Computed values

## PbSi$_{3}$C$_{3}$Sn (P3m1), -0.8% (0001) biaxial strain
r2SCAN+rVV10 results
energy difference ΔE with respect to the unstrained lattice: 2.640 meV/atom
average in-plane stress (tensile positive): -3.460 GPa

## InSn intermetallic (Pm$\bar{3}$m)
PBEsol results
formation enthalpy: 0.01 eV per atom

## hafnium zirconium nitride (HfZrN$_{2}$) (Pmmn), biaxially strained by +2% in the (001) plane, cell otherwise fixed
PBE results
density of states N(E) averaged over approximately E$_{F}$ ± 0.2 eV: 0.291 states/eV per atom
energy difference ΔE with respect to the unstrained lattice: 17.26 meV/atom
average in-plane stress (tensile positive): 11.35 GPa

## SnGe$_{3}$Si$_{2}$N$_{8}$ (Pm), +6.75% shear, axes [001] and [010]
PBE results
calculated E$_{g}$^dir: 2.400 eV